Computed values

| Formula | Symmetry | Case | Method | Remark | Result |
|---|---|---|---|---|---|
| corundum (Al2O3) | - | Tc-on-Al substitution (Tc(Al)), charge 0, spin 1, about C1 symmetry, nucleus: O with 3 Al at 1.83 to 1.98 Å and 1 Tc at 2.00 Å, 2.0 Å from the atom with the most spin | DD-PBE0 on HSE06 geometries | - | isotropic ¹⁷O hyperfine coupling a -0.77 MHz; axial ¹⁷O hyperfine coupling b (A∥ = a + 2b) 3.03 MHz; quadrupole coupling eQVzz/h of ¹⁷O 2.72 MHz; net spin on the atom (in its Voronoi cell) 0.081 electrons |
| HfO2 | No. 29 | Mg–vacancy complex (Mg(Hf)–V(O)), charge -1, spin 1/2, on the O site with 3 Hf at a mean 2.10 Å, about C1 symmetry, nucleus: O with 2 Hf at 2.00 to 2.08 Å and 1 Mg at 2.12 Å, 3.18 Å from the atom with the most spin | DD-PBE0 on HSE06 geometries | the electron may be partly the host's own | isotropic ¹⁷O hyperfine coupling a -23.1 MHz; axial ¹⁷O hyperfine coupling b (A∥ = a + 2b) -3.09 MHz; net spin on the atom (in its Voronoi cell) 0.041 electrons |
| monoclinic ZrO2 | P21/c | Ru on Zr's site, charge +1, spin 3/2, about C1 symmetry, nucleus: O with 1 Ru at 2.04 Å and 3 Zr at 2.19 to 2.34 Å, 2.04 Å from the atom with the most spin | DD-PBE0 on HSE06 geometries | - | isotropic ¹⁷O hyperfine coupling a -3.92 MHz; axial ¹⁷O hyperfine coupling b (A∥ = a + 2b) 2.89 MHz; quadrupole coupling eQVzz/h of ¹⁷O -3.41 MHz; net spin on the atom (in its Voronoi cell) 0.084 electrons |
| ordered Hf0.5Zr0.5O2 | No. 7 | W–H complex (W(Hf)–H(i)), polar orthorhombic phase, Hf and Zr in alternate (001) planes, charge 0, spin 1/2, about C1 symmetry, nucleus: O with 1 W at 2.12 Å, 2 Zr at 2.16 to 2.30 Å and 1 Hf at 2.26 Å, 2.12 Å from the atom with the most spin | r²SCAN on HSE06 geometries | in a test radical the isotropic part was over 25% off the all-electron value | isotropic ¹⁷O hyperfine coupling a -2.65 MHz; axial ¹⁷O hyperfine coupling b (A∥ = a + 2b) -4.17 MHz |
| beta-Ga2O3 | C2/m | Bi on Ga's site, charge +1, spin 1/2, on the Ga site with 6 O at a mean 2.00 Å, about Cs symmetry, nucleus: O with 2 Ga at 1.84 Å and 1 Bi at 2.14 Å, 2.14 Å from the atom with the most spin | PBEsol on HSE06 geometries | - | isotropic ¹⁷O hyperfine coupling a -79.8 MHz; axial ¹⁷O hyperfine coupling b (A∥ = a + 2b) -16.0 MHz; quadrupole coupling eQVzz/h of ¹⁷O 6.77 MHz; net spin on the atom (in its Voronoi cell) 0.104 electrons |